Calculated properties

When Ce₄Cu₄O₄TeS₃ (I4mm, tetragonal) is calculated with SOGGA (remark: doubtful: it includes the strain energy of another functional's geometry), the E_mix (ref. CeCuOTe and CeCuOS, both P4/nmm) is 16.34 meV atom⁻¹.
When Ce2Cu2O2TeS (Imma) is calculated with SOGGA (remark: doubtful: it includes the strain energy of another functional's geometry), the E_mix (ref. CeCuOTe and CeCuOS, both P4/nmm) is 24.52 meV atom⁻¹.